Simulation summary

- MgZr4Au5 [P4/mmm]: r2SCAN interband imaginary permittivity ε″ at 3 eV 8.0, interband imaginary permittivity ε″ at 5 eV 8.0
- Mg2Au [Pnma]: r2SCAN interband imaginary permittivity ε″ at 3 eV 6.3, interband imaginary permittivity ε″ at 5 eV 2.7
- Pt9InSb2 [P4/mmm]: r2SCAN interband imaginary permittivity ε″ at 0.5 eV 19, interband imaginary permittivity ε″ at 0.75 eV 22, interband imaginary permittivity ε″ at 1 eV 20, interband imaginary permittivity ε″ at 1.25 eV 14, interband imaginary permittivity ε″ at 1.5 eV 19, interband imaginary permittivity ε″ at 2 eV 40
- ScAgSb2 [P4/nmm]: r2SCAN interband imaginary permittivity ε″ at 3 eV 16, interband imaginary permittivity ε″ at 5 eV 8.5
- Mg2Fe3Ge [P6_3/mmc]: r2SCAN interband imaginary permittivity ε″ at 3 eV 16, interband imaginary permittivity ε″ at 5 eV 9.6
- NiRh2Zn3 [P-3m1]: r2SCAN interband imaginary permittivity ε″ at 0.5 eV 29, interband imaginary permittivity ε″ at 0.75 eV 21, interband imaginary permittivity ε″ at 1 eV 19, interband imaginary permittivity ε″ at 1.25 eV 19, interband imaginary permittivity ε″ at 1.5 eV 20, interband imaginary permittivity ε″ at 2 eV 20
- Ba2InPbP [P2_1/m]: r²SCAN+rVV10 interband imaginary permittivity ε″ at 3 eV 8.2, interband imaginary permittivity ε″ at 5 eV 5.5
- hexagonal BaVSe3: r2SCAN interband imaginary permittivity ε″ at 0.5 eV 24, interband imaginary permittivity ε″ at 0.75 eV 9.5, interband imaginary permittivity ε″ at 1 eV 10, interband imaginary permittivity ε″ at 1.25 eV 4.2, interband imaginary permittivity ε″ at 1.5 eV 2.6, interband imaginary permittivity ε″ at 2 eV 3.5
- PdAuSe2 [R-3m]: r2SCAN interband imaginary permittivity ε″ at 0.5 eV 27, interband imaginary permittivity ε″ at 0.75 eV 8.6, interband imaginary permittivity ε″ at 1 eV 3.7, interband imaginary permittivity ε″ at 1.25 eV 8.6, interband imaginary permittivity ε″ at 1.5 eV 11, interband imaginary permittivity ε″ at 2 eV 15
- Ca2Pt2Cu [C2/c]: r2SCAN interband imaginary permittivity ε″ at 3 eV 10, interband imaginary permittivity ε″ at 5 eV 7.6
- ErCoGa [Pnma]: r2SCAN interband imaginary permittivity ε″ at 0.5 eV 55, interband imaginary permittivity ε″ at 0.75 eV 47, interband imaginary permittivity ε″ at 1 eV 32, interband imaginary permittivity ε″ at 1.25 eV 27, interband imaginary permittivity ε″ at 1.5 eV 22, interband imaginary permittivity ε″ at 2 eV 18
- Sr2YPdO6 [Fm-3m]: r2SCAN interband imaginary permittivity ε″ at 0.5 eV 1.1, interband imaginary permittivity ε″ at 0.75 eV 0.46, interband imaginary permittivity ε″ at 1 eV 0.64, interband imaginary permittivity ε″ at 1.25 eV 0.97, interband imaginary permittivity ε″ at 1.5 eV 0.83, interband imaginary permittivity ε″ at 2 eV 0.30
- CrNi6Ir [I4/mmm]: r2SCAN interband imaginary permittivity ε″ at 3 eV 15, interband imaginary permittivity ε″ at 5 eV 5.7
- CaZr3Rh4 [R-3m]: r2SCAN interband imaginary permittivity ε″ at 3 eV 12, interband imaginary permittivity ε″ at 5 eV 11
- Sc2MgRh [P4/mmm]: r2SCAN interband imaginary permittivity ε″ at 3 eV 7.6, interband imaginary permittivity ε″ at 5 eV 9.2
- RbNaN4 [I4_1/amd]: r2SCAN interband imaginary permittivity ε″ at 0.5 eV 19, interband imaginary permittivity ε″ at 0.75 eV 12, interband imaginary permittivity ε″ at 1 eV 4.6, interband imaginary permittivity ε″ at 1.25 eV 1.7, interband imaginary permittivity ε″ at 1.5 eV 0.26, interband imaginary permittivity ε″ at 2 eV 0.05
- Cu5Al3 [Cmmm]: r2SCAN interband imaginary permittivity ε″ at 3 eV 17, interband imaginary permittivity ε″ at 5 eV 6.0
- YHfAg6 [Pmm2]: r2SCAN interband imaginary permittivity ε″ at 3 eV 8.8, interband imaginary permittivity ε″ at 5 eV 7.9
- Ti6AuSb2 [P-62m]: r2SCAN interband imaginary permittivity ε″ at 3 eV 17, interband imaginary permittivity ε″ at 5 eV 7.9
- SrBi [P4/mmm]: r²SCAN+rVV10 interband imaginary permittivity ε″ at 0.5 eV 2.8, interband imaginary permittivity ε″ at 0.75 eV 2.7, interband imaginary permittivity ε″ at 1 eV 2.2, interband imaginary permittivity ε″ at 1.25 eV 3.9, interband imaginary permittivity ε″ at 1.5 eV 5.2, interband imaginary permittivity ε″ at 2 eV 6.1
- BaPtSnSi2 [I4mm]: r2SCAN interband imaginary permittivity ε″ at 0.5 eV 45, interband imaginary permittivity ε″ at 0.75 eV 28, interband imaginary permittivity ε″ at 1 eV 26, interband imaginary permittivity ε″ at 1.25 eV 25, interband imaginary permittivity ε″ at 1.5 eV 15, interband imaginary permittivity ε″ at 2 eV 16
- La6As3SeS2 [C2/m]: r²SCAN+rVV10 interband imaginary permittivity ε″ at 3 eV 5.3, interband imaginary permittivity ε″ at 5 eV 7.2
- Zr2CrIr2CuAl2 [P-4m2]: r2SCAN interband imaginary permittivity ε″ at 0.5 eV 14, interband imaginary permittivity ε″ at 0.75 eV 13, interband imaginary permittivity ε″ at 1 eV 15, interband imaginary permittivity ε″ at 1.25 eV 19, interband imaginary permittivity ε″ at 1.5 eV 22, interband imaginary permittivity ε″ at 2 eV 19
- Ta4Ni2C [Fd-3m]: r2SCAN interband imaginary permittivity ε″ at 0.5 eV 67, interband imaginary permittivity ε″ at 0.75 eV 44, interband imaginary permittivity ε″ at 1 eV 34, interband imaginary permittivity ε″ at 1.25 eV 26, interband imaginary permittivity ε″ at 1.5 eV 23, interband imaginary permittivity ε″ at 2 eV 23